Calculated properties

GGA-PBEsol predicts that the (100) surface of Mg3SnSe4 in I-42m (12.3 Å slab) has a conduction band minimum below the vacuum level of 4.86 eV. GGA-PBEsol gives the (100) surface of LaPtInGa2 in P4/nmm (6.6 Å film) a work function of 4.04 eV. LDA predicts that the (100) surface of Pb4SnS5 in I4/m (9.3 Å slab) (remark: doubtful: the cells may differ in a second way, such as a distortion that only some of them made, so their differences needn't come from the stated change) has a conduction band minimum below the vacuum level of 3.85 eV. GGA-PBEsol gives a neutral Ir vacancy in Nb3Ru7Ir2 in P-4m2 (calculated in a cell of 48 atoms) (remark: doubtful: the average over energy may be far from the value at the Fermi level itself, and can even change the other way) an average DOS within approximately ±0.4 eV of the Fermi level of 0.989 states/eV per atom. HSE predicts that a Sn-for-Hg substitution in wurtz-stannite Cu2HgSiS4 (1 of 4 replaced) has a substitutional energy of 0.33 eV. HISS predicts that a B-for-C substitution in Sc5C in R-3m (1 of 4 replaced) has an average DOS within approximately ±0.4 eV of the Fermi level of 0.817 states/eV per atom. HSE predicts that a neutral Cu vacancy in Cu2In in Fd-3m (24-atom supercell, In-rich conditions) (remark: doubtful: it includes the strain energy of another functional's geometry) has a formation enthalpy of 1.05 eV. OFR2 gives the (10-10) surface of TiRhAs in P-62m (22.3 Å film) (remark: doubtful: it includes the strain energy of another functional's geometry) a surface energy σ of 2.01 J/m2. r²SCAN gives a Pd-for-Au substitution (site 3 of 3) in La2Au4CuGa3 in P-4m2 (x_Pd = 12.5%) an average DOS within approximately ±0.4 eV of the Fermi level of 0.560 states/eV per atom. r²SCAN predicts that the (100) surface of Pu2Pd2In in P4/mbm (3.7 Å slab) (remark: not the ground state) has an average DOS within approximately ±0.2 eV of the Fermi level of 1.004 states/eV per atom, a near-E_F spin polarization of 48.29 % and a maximum spin magnetic moment on a single atom of 5.426 μB. mBEEF gives Sc2ZnAl in P4/mmm a calculated band gap of 0.00 eV. r²SCAN gives Cr2Mn3Al in P4/mmm an average DOS within approximately ±0.2 eV of the Fermi level of 0.492 states/eV per atom.